Simulation summary

compound; space group; system; theory; remark; result
ZrHfN2; P-6m2, #187; -; DFT (PBE); without LO-TO splitting; ω_max(Γ) 631 cm⁻¹
Cd5ZnS5Se; P2; +1.5% uniaxial strain along [001]; DFT-LDA; -; computed band gap E_g 0.80 eV
Pb2ZrTiO6; P4/mmm, #123; -; DFT (PBE); doubtful: it includes the strain energy of another functional's geometry; ΔE_f -2.36 eV/atom
AgNi2Sn; F-43m; -; MACE-MPA-0 (machine-learned potential); -; lowest zone-centre optic mode frequency (negative when imaginary) 106.0 cm⁻¹